formula  symmetry  system  theory  remark  result
polar orthorhombic (Pca2_1) Hf$_{0.5}$Zr$_{0.5}$O$_{2}$, Y on 12.5% of cation sites, Ce on 6.25% of cation sites, compensating O vacancies on 3.12% of O sites  -  relaxed lattice parameters and positions (zero stress), one Hf$_{13}$Zr$_{13}$Y$_{4}$Ce$_{2}$O$_{62}$ SQS, no configurational averaging  r²SCAN+rVV10  the polar phase is strongly distorted; a more distorted form of the stress-free polar phase is lower  mean Born effective charge of Y 3.99 e; mean Born effective charge of Hf 5.22 e; mean Born effective charge of Zr 5.33 e; mean Born effective charge of Ce 5.35 e; mean Born effective charge of O -2.64 e
amorphous indium zinc oxide with an atomic In:Zn ratio of 2:1  -  O atom (bonded to 2 In and 1 Zn; 2.04 Å from the defect) at an O vacancy holding two H (charge +2; as one H on metal and a hydroxyl; the missing O was bonded to 4 In; nearest metals In at 2.1 Å, In at 2.2 Å, In at 2.7 Å, In at 3.1 Å and In at 3.5 Å)  r2SCAN meta-GGA  such values missed their lab check; a learned potential made the glass; the sign means little, as η is near 1  quadrupole coupling C_Q of ¹⁷O 4.35 MHz; field-gradient asymmetry η 0.97
ordered Ge$_{0.25}$Si$_{0.75}$  P-4m2  Pt at the Si position, ordered alloy, 1c site with 4 Si nearest neighbors at an average distance of 2.36 Å  G0W0 from r²SCAN + r²SCAN relaxation energies  spin-orbit coupling matters here, and is left out; less sure for a partly filled d or f shell; not converged with the cell's size; not checked against measurements  transition level above valence band (+1/0) 0.33 eV; transition level above valence band (0/-1) 0.73 eV
clean RuAl(110)  -  surface Ru atom (bonded to 6 Al and 4 Ru, and to C of the adsorbate; 0.1 Å above the adsorbate-free surface's top heavy atom; one of 2 alike) beside intact adsorbed RuCp2, surface coverage 1.00 nm⁻²  r²SCAN ΔSCF on r²SCAN+rVV10 geometries  its lab check passed, but had no case like this; its calibration, in a metal, may not carry over; at best metastable, as a reacted form is lower  core-level Ru 3d5/2 binding energy (from the Fermi level, calibrated to one measured line) 278.64 eV